Simulation summary

[WC] L21 ZrPd2In: density of states within about 0.2 eV of the Fermi level = 0.675 states/eV per atom, mean Fermi velocity = 4.122 10⁵ m/s
[HSE06 hybrid DFT] V3Ir in Fm-3m, (110) surface, 4.2 Å film: density of states within about 0.2 eV of the Fermi level = 0.626 states/eV per atom
[HSE12] monoclinic BaSr4Ca8 in C2/m, (110) facet, 15.5 Å slab: density of states within about 0.2 eV of the Fermi level = 0.902 states/eV per atom
[r2SCAN meta-GGA] cubic MnRhCoZn in F-43m, (110) facet, 6.1 Å slab: density of states within about 0.2 eV of the Fermi level = 0.625 states/eV per atom, spin polarisation near the Fermi level = -23.16 %, largest spin moment on one atom = 4.032 μB
[DFT-LDA] cubic HfPtCuIn in F-43m, (110) facet, 9.1 Å slab (remark: doubtful): density of states within about 0.2 eV of the Fermi level = 0.571 states/eV per atom
[MS1] Ru3Ir2NiAl2 in P4/mmm: density of states within about 0.2 eV of the Fermi level = 0.666 states/eV per atom
[r2SCAN meta-GGA] monoclinic Pd5Se in C2/m, (010) facet, 6.5 Å slab: density of states within about 0.2 eV of the Fermi level = 0.810 states/eV per atom
[DFT (PBEsol)] monoclinic Sr2Ga2Ge in C2/m: density of states within about 0.2 eV of the Fermi level = 0.383 states/eV per atom
[BLYP] In3Te in P4/mmm, (110) surface, 13.9 Å film: density of states within about 0.2 eV of the Fermi level = 0.353 states/eV per atom
[DFT-LDA] tetragonal TiNi5Cu2 in I4/mmm: density of states within about 0.2 eV of the Fermi level = 0.684 states/eV per atom
[HSE06 hybrid DFT] Hf6In5Sb in Cmmm, (010) surface, 19.8 Å film: density of states within about 0.2 eV of the Fermi level = 0.478 states/eV per atom
[r2SCAN meta-GGA] tetragonal Ag4Al5 in I4/mmm, (100) facet, 8.6 Å slab (remark: doubtful): density of states within about 0.2 eV of the Fermi level = 0.313 states/eV per atom
[r2SCAN meta-GGA] Pd2AuIn2, (100) film, about 11 Å thick (on the ordered crystal's own axes), with Sn for the outermost In: density of states within about 0.2 eV of the Fermi level = 0.331 states/eV per atom
[WC] CsCl-type LaAg in Pm-3m: density of states within about 0.2 eV of the Fermi level = 1.103 states/eV per atom, mean Fermi velocity = 4.413 10⁵ m/s
[DFT-LDA] orthorhombic HfCoSi in Pnma, (001) facet, 3.5 Å slab: density of states within about 0.2 eV of the Fermi level = 0.896 states/eV per atom
[DFT (PBEsol)] monoclinic Co2Pd2Ni5 in C2/m: density of states within about 0.2 eV of the Fermi level = 1.139 states/eV per atom, spin polarisation near the Fermi level = -72.40 %, shear modulus (Hill average) = 98.48 GPa, Young's modulus (Hill average) = 257.3 GPa, largest spin moment on one atom = 1.858 μB, Poisson's ratio (Hill average) = 0.306